DFT results

According to DFT-r2SCAN, CaPdZn3 (Cmcm) has a reflectance (450 nm) of 56 %, a reflectance (550 nm) of 71 %, a reflectance (633 nm) of 73 % and a reflectance (650 nm) of 73 %. According to r2SCAN+rVV10, La7As5P (Cmcm, No. 63) has a volume of 29.9 Å³/atom.